LDA predicts that LaY2Cd3 (space group P-3m1) (remark: doubtful: it includes the strain energy of another functional's geometry) has a formation energy of -0.34 eV per atom. r2SCAN gives monoclinic Ca₃Ga₂As₄ (space group C2/c) a formation energy of -1.03 eV per atom. PET-OMAD-S (machine-learned potential) gives tetragonal K₂CdSiTe₄ (space group I4̄2m) a formation energy of -0.58 eV per atom. BEEF-vdW predicts that tetragonal Na₂AgAsS₄ (space group I4̄) has a formation energy of -0.59 eV per atom. vdW-DF-C09 predicts that tetragonal SrCaLa₄C₂Sn₂ (space group I4/mmm) (remark: doubtful: it includes the strain energy of another functional's geometry) has a formation energy of -0.48 eV per atom. PET-OMAD-S (machine-learned potential) gives Sn5Si3 (space group Cm) a formation energy of 0.12 eV per atom. MS-PBEl predicts that monoclinic Nb₂TaMo₃ (space group P2/m) (remark: doubtful: it includes the strain energy of another functional's geometry) has a formation energy of -0.09 eV per atom. HSE06 predicts that RhPtSi (space group F-43m) has a formation energy of -1.00 eV per atom. As measured, MgAl2O4 (Fd-3m) has a formation enthalpy of -2300.3 kJ/mol (spinel, 298 K, assessed for consistency with phase equilibria). r2SCAN gives normal spinel magnesium aluminum oxide a formation energy of -3.26 eV per atom. r2SCAN predicts that NaCdAs (space group F-43m) has a formation energy of -0.49 eV per atom. LAK gives tetragonal CoAuSn (space group I4/mmm) (remark: doubtful: it includes the strain energy of another functional's geometry) a formation energy of 0.38 eV per atom. PBEsol predicts that Cu2MnGeS4 (space group I-4) has a formation energy of -0.42 eV per atom.